First-principles data

r²SCAN gives a (100) slab of IrMnSrP2 (I-4m2) (3.9 Å slab) a net magnetization of 0.79 μ_B/atom.
In experiments on bulk Mo0.8W0.2Se2 (alloy, P63/mmc), the smallest direct gap is 1.55 eV (single crystal, 300 K, A exciton transition energy, exciton binding not added, piezoreflectance). r2SCAN+SOC predicts that a sheet of WMo4Se10 (Cm) (2 layers) has a theoretical energy gap of 1.28 eV.